N substituting for O near the SiO₂/Al₀.₂₅Ga₀.₇₅N interfaces on both polar faces, 5.5 Å from the N-face Al₀.₂₅Ga₀.₇₅N (0001̄) interface (interface 2) into the amorphous SiO₂, bonded to 2 Si; HISS (remark: one site in one model; not converged with the cell's size; the same calculation in HSE06 missed its lab check); effective Hubbard correlation energy U of the defect at charge +1: 1.14 eV
V_Ga close to the coherent In₀.₅Ga₀.₅As/InP(001) heterointerface, In₀.₅Ga₀.₅As strained to InP, d = 5.2 Å from interface 1 into In₀.₅Ga₀.₅As, NN: 4 As; TASK (remark: one site in one model; the defect moves or rebonds away from this site; not converged with the cell's size; a broken-symmetry spin state; the same calculation in HSE06 missed its lab check); effective Hubbard correlation energy U of the defect at charge 0: -0.66 eV